crystal & space group & case & functional & surface energy [J/m2] \\
\hline
(100)-oriented Cd1 Ge1 Te4 Tl2 surface & No. 121 & - & r2SCAN meta-GGA & 0.18 \\
(001)-oriented Er4 Sb3 Se1 surface & No. 139 & - & r2SCAN+rVV10 & 0.77 \\
Ag3In2 & P-3m1 & (12-32) surface & r2SCAN meta-GGA & 0.44 \\
Hf2Te3 & R-3 & (11-20) surface & r2SCAN+rVV10 & 0.78 \\
(331)-oriented Heusler Ni2TiGa surface & No. 225 & non-spin-polarized & DFT (PBEsol) & 2.16 \\
(110)-oriented G-phase Mg6Ni16Ge7 surface & - & non-spin-polarized & r2SCAN meta-GGA & 1.62 \\
(001)-oriented Co1 Ni2 Ti1 surface & No. 123 & - & r2SCAN meta-GGA & 2.77 \\
MnPt4Cu3 & I4/mmm & (112) surface & r2SCAN meta-GGA & 1.89 \\